Computed values

Formula, Symmetry, Theory, Shortest distance from Ag to its first shell of neighbours [Å], Longest distance from Ag to its first shell of neighbours [Å]
ScAgV2O7, C2, HSE06, 2.363, 2.401
Au8Ag3, C2/m, r²SCAN, 2.903, 2.935